Computed values

rhombohedral CuAlF6 (space group R-3, rhombohedral) by LDA+U (remark: doubtful) -> mean electron mass 5.02 electron masses
(110)-oriented orthorhombic CaNiGa2 surface (space group Cmcm, orthorhombic), 11.2 Å film by r2SCAN meta-GGA -> work function 4.52 eV
triclinic ZnCdN12 (space group P1, triclinic) by PBEsol+D3(BJ) (remark: doubtful: it includes the strain energy of another functional's geometry) -> energy of formation 0.34 eV per atom
tetragonal CaIrCoSi2 (space group I-4m2, tetragonal), neutral O_{i}, 25-atom cell by HSE06 hybrid DFT -> density of states within about 0.4 eV of the Fermi level 0.250 states/eV per atom
monoclinic TiSn4S9Se (space group Cm, monoclinic), atomically thin sheet, 1 layer by rVV10 -> ionization potential 6.19 eV
Hf4VGa3 (space group I4/mcm), (100) surface, 10.4 Å film by DFT (PBEsol) -> surface energy 2.12 J/m²
trigonal HfCoAl (space group P31m, trigonal), neutral V_{Co} (6-fold site), 27-atom cell, from the pure elements by HSE06 hybrid DFT (remark: doubtful: it includes the strain energy of another functional's geometry) -> defect formation energy 0.16 eV
orthorhombic Zr2Ti3C5 (space group Immm, orthorhombic) by DFT (PBEsol) -> volume 11.1 Å³ per atom
Ag3PS4 (space group Pmn21), Co substituting for Ag (site 2 of 2), 1 in 12 by r2SCAN meta-GGA -> substitution energy 0.24 eV
(11-20)-oriented rhombohedral InAl3As3Sb surface (space group R3m, rhombohedral), 8.4 Å film by HSE06 hybrid DFT -> mean distance to the nearest neighbour 2.487 Å, distance between the film's outermost nuclei 7.208 Å, shortest distance between two atoms 2.418 Å
WSi2C3, film, in (010) orientation,, about 14 Å thick (on the ordered crystal's own axes), with Ge for the outermost C by HSE06 hybrid DFT -> work function 4.50 eV
(10-10)-oriented hexagonal NpIrSn surface (space group P-62m, hexagonal), 12.6 Å film by DFT-LDA -> computed band gap 0.00 eV
monoclinic NbFe2Te3 (space group P21/m, monoclinic) by HSE06 hybrid DFT -> computed band gap 0.00 eV
Ta2WMo3N4 (space group P4mm), C substituting for N (site 2 of 4), 1 in 16 by r2SCAN+rVV10 -> density of states within about 0.4 eV of the Fermi level 0.281 states/eV per atom
CaNb2O6 (space group C2/m), neutral Ca vacancy, 36-atom cell by HLE17 -> computed widest gap near the Fermi level 3.183 eV, computed gap between filled and empty levels 0.000 eV
(100)-oriented monoclinic RuAsSe surface (space group P21, monoclinic), 11.2 Å film by HSE06 hybrid DFT -> ionization potential 5.47 eV
MgAg6Al (space group P4/mmm), neutral Al vacancy, 32-atom cell by HISS -> density of states within about 0.4 eV of the Fermi level 0.242 states/eV per atom
rhombohedral Ba4IrO6 (space group R-3c, rhombohedral) by HSE06 hybrid DFT -> computed widest gap near the Fermi level 1.482 eV, computed gap between filled and empty levels 1.157 eV, largest spin moment on one atom 0.692 μB
tetragonal LaCoBC (space group P4/nmm, tetragonal) by TM -> net moment 0.14 μB per atom
(110)-oriented tetragonal Y5InAl4 surface (space group P4/mmm, tetragonal), 7.6 Å film by DFT (PBEsol) -> density of states within about 0.2 eV of the Fermi level 1.075 states/eV per atom
(100)-oriented monoclinic Pd8InAl2 surface (space group C2/m, monoclinic), 19.3 Å film by r2SCAN+D3(BJ) -> density of states within about 0.2 eV of the Fermi level 0.388 states/eV per atom
monoclinic ScIn2AlGaN5 (space group Cm, monoclinic) by r2SCAN meta-GGA -> energy of formation -0.81 eV per atom
tetragonal Au2CuAlTe4 (space group I-42m, tetragonal), Zn_{Cu}, 1 in 4 by r2SCAN meta-GGA -> lattice constant a 6.034 Å, lattice constant c 12.67 Å, mean distance from the doped site to its 4 nearest neighbours 2.646 Å, change in volume per atom 0.934 %
tetragonal BaIn2Ir4Sn4 (space group I-42m, tetragonal) by MACE-MPA-0 (machine-learned potential) -> energy of formation -0.37 eV per atom